Calculations on Hf₂MoPd (P4/mmm) with HSE06 yield a single-crystal elastic constant C13 of 97.52 GPa, a single-crystal elastic constant C33 of 253.8 GPa, a single-crystal elastic constant C44 of 42.46 GPa, a Poisson's ratio (Voigt–Reuss–Hill average) of 0.343, a longitudinal sound velocity vl (polycrystalline) of 4.262 km s⁻¹ and a shear sound speed (polycrystalline) of 2.084 km s⁻¹.
Calculations on LaCu₂Au (P4/mmm) with PBEsol yield a single-crystal elastic constant C13 of 66.61 GPa, a single-crystal elastic constant C33 of 81.44 GPa, a single-crystal elastic constant C44 of 3.86 GPa, a Poisson's ratio (Voigt–Reuss–Hill average) of 0.456, a longitudinal sound velocity vl (polycrystalline) of 2.985 km s⁻¹ and a shear sound speed (polycrystalline) of 0.847 km s⁻¹.
With PBEsol, we obtain for Ti₂VRh (P4/mmm) a single-crystal elastic constant C13 of 126.3 GPa, a single-crystal elastic constant C33 of 279.4 GPa, a single-crystal elastic constant C44 of 90.36 GPa, a Poisson's ratio (Voigt–Reuss–Hill average) of 0.324, a longitudinal sound velocity vl (polycrystalline) of 6.205 km s⁻¹ and a shear sound speed (polycrystalline) of 3.164 km s⁻¹.
Calculations on CdNbPd2 (P4/mmm) with HSE06 yield a single-crystal elastic constant C13 of 120.6 GPa, a single-crystal elastic constant C33 of 215.0 GPa, a single-crystal elastic constant C44 of 82.67 GPa, a Poisson's ratio (Voigt–Reuss–Hill average) of 0.321, a longitudinal sound velocity vl (polycrystalline) of 4.754 km s⁻¹ and a shear sound speed (polycrystalline) of 2.439 km s⁻¹.
Calculations on RbClF₆ (R-3m) with PBEsol yield a single-crystal elastic constant C13 of 6.56 GPa, a single-crystal elastic constant C33 of 33.27 GPa, a single-crystal elastic constant C44 of 3.84 GPa, a Poisson's ratio (Voigt–Reuss–Hill average) of 0.318, a longitudinal sound velocity vl (polycrystalline) of 2.637 km s⁻¹ and a shear sound speed (polycrystalline) of 1.363 km s⁻¹.
With PBEsol, we obtain for CoPdAg₂In (P3m1) a single-crystal elastic constant C13 of 79.48 GPa, a single-crystal elastic constant C33 of 179.1 GPa, a single-crystal elastic constant C44 of 30.59 GPa, a largest local magnetic moment (spin contribution) of 1.821 μB, a Poisson's ratio (Voigt–Reuss–Hill average) of 0.421 and a longitudinal sound velocity vl (polycrystalline) of 3.837 km s⁻¹.
Calculations on Lu2S2Te (P-3m1) with PBEsol yield a single-crystal elastic constant C13 of 51.90 GPa, a single-crystal elastic constant C33 of 104.0 GPa, a single-crystal elastic constant C44 of 42.67 GPa, a Poisson's ratio (Voigt–Reuss–Hill average) of 0.337, a longitudinal sound velocity vl (polycrystalline) of 3.743 km s⁻¹ and a shear sound speed (polycrystalline) of 1.858 km s⁻¹.
With PBEsol, we obtain for HfPdGe (P-6m2) a single-crystal elastic constant C13 of 109.8 GPa, a single-crystal elastic constant C33 of 214.8 GPa, a single-crystal elastic constant C44 of 71.49 GPa, a Drude ħω_p (rms average over x, y and z) of 4.564 eV, a bare in-plane plasma frequency ωp,ab of 3.526 eV and an intraband plasma energy for polarisation parallel to the c axis of 6.133 eV.
With PBEsol, we obtain for Co₂Ir (P-6m2) (remark: not the ground state) a single-crystal elastic constant C13 of 139.5 GPa, a single-crystal elastic constant C33 of 423.7 GPa, a single-crystal elastic constant C44 of 113.8 GPa, a largest local magnetic moment (spin contribution) of 1.714 μB, a Poisson's ratio (Voigt–Reuss–Hill average) of 0.275 and a longitudinal sound velocity vl (polycrystalline) of 5.565 km s⁻¹.
With PBEsol, we obtain for Pt₄Ni₆LiAu (I4/mmm) a single-crystal elastic constant C13 of 162.5 GPa, a single-crystal elastic constant C33 of 253.7 GPa, a single-crystal elastic constant C44 of 119.7 GPa, a largest local magnetic moment (spin contribution) of 0.666 μB, a Poisson's ratio (Voigt–Reuss–Hill average) of 0.303 and a longitudinal sound velocity vl (polycrystalline) of 4.755 km s⁻¹.
Calculations on SrCaAsCl (R3m) with PBEsol yield a single-crystal elastic constant C13 of 19.59 GPa, a single-crystal elastic constant C33 of 43.09 GPa, a single-crystal elastic constant C44 of 16.09 GPa, a Poisson's ratio (Voigt–Reuss–Hill average) of 0.274, a longitudinal sound velocity vl (polycrystalline) of 3.977 km s⁻¹ and a shear sound speed (polycrystalline) of 2.220 km s⁻¹.
With PBEsol, we obtain for MgTaIr₂ (P4/mmm) a single-crystal elastic constant C13 of 136.4 GPa, a single-crystal elastic constant C33 of 216.8 GPa, a single-crystal elastic constant C44 of 112.7 GPa, a Poisson's ratio (Voigt–Reuss–Hill average) of 0.286, a longitudinal sound velocity vl (polycrystalline) of 4.310 km s⁻¹ and a shear sound speed (polycrystalline) of 2.360 km s⁻¹.